First-principles data

Task: estimate the GW (G₀W₀@r2SCAN) result for Ag$_4$Ta$_3$NbO$_{12}$ (space group Im$\bar{3}$m, No. 229).
Answer: computed band gap 2.8 eV

Q: What does HSE06 give for the (110) surface of Sc8FeCu2 (space group C2/m) (13.4 Å film)?
A: The computed band gap is 0.0 eV.

Task: estimate the PBEsol+SOC result for a thin (001)-oriented layer of NdTeCl (about 8 Å thick, with S for the outermost Te).
Answer: computed band gap 0.2 eV

Q: What does HSE06 give for a (11$\bar{2}$0)-oriented TiPd$_2$In surface (space group P6$_3$/mmc, No. 194) (8.7 Å film)?
A: The computed band gap is 0.0 eV.